DFT results

1. triclinic C16H8Cl2Cu2N4O2 [P-1, #2]: r2SCAN + SOC (remark: The undoped crystal's own electrons and holes change the coefficient by 10 μV/K or more up to 10¹⁹ per cm³ at 300 K, up to 10²⁰ at 600 K and up to 10²¹ at 900 K, and the second set's often at heavier doping and lower temperature too. Those values hang on the gap, and on giving electrons and holes the same relaxation time. r2SCAN usually makes a gap too narrow. HSE06 gives these bands a gap of 0.80 eV; The holes are so heavy that they may hop rather than move in bands, which the calculation assumes) undoped Seebeck coefficient (third, 300 K) 26 μV/K, undoped Seebeck coefficient (third, 600 K) 32 μV/K, undoped Seebeck coefficient (third, 900 K) 39 μV/K
2. orthorhombic F5 N2 Sb1 [Immm, #71], mobile holes (h⁺): HSE06 + SOC (remark: The holes are so heavy that they may hop rather than move in bands, which the calculation assumes) highest power factor over relaxation time (300 K) 15 ×10¹⁰ W/(m K² s), highest power factor over relaxation time (600 K) 12 ×10¹⁰ W/(m K² s), highest power factor over relaxation time (900 K) 9.8 ×10¹⁰ W/(m K² s)
3. tetragonal Fe3 Ge1 Rh4 [P4/mmm, #123]: r2SCAN + SOC orbital moments (spins along c, Rh) 0.014 μB, orbital moments (spins along a, Rh) 0.010 μB
4. tetragonal Al3 Ir1 La1 [I4mm, #107], 193Ir Mössbauer effect: r²SCAN quadrupole splitting (Ir) -0.12 mm/s, field gradient Vzz (Ir) -0.78 ×10²¹ V/m², field gradient's asymmetry (Ir) 0.00
5. Bi2In2Se5 [P-3m1]: HSE06 + SOC undoped Seebeck coefficient (c, 300 K) 1 μV/K
6. orthorhombic Cl1 Co1 S1 [Pmmn, #59]: r2SCAN+rVV10 shifted to the HSE06 gap refractive index at 589 nm 3.12
7. hexagonal Bi2 Pt1 Sr6 [P-62m, #189]: r2SCAN+rVV10 field gradient Vzz (Pt) 15.1 ×10²¹ V/m², field gradient's asymmetry (Pt) 0.00, field gradient Vzz (Bi) -1.98 ×10²¹ V/m², quadrupole coupling size (Bi) 20.3 MHz, highest NQR line (Bi) 3.38 MHz
8. monoclinic Ir5 La12 Pt2 [C2/m, #12]: r²SCAN field gradient Vzz (Pt) 8.02 ×10²¹ V/m², field gradient's asymmetry (Pt) 0.92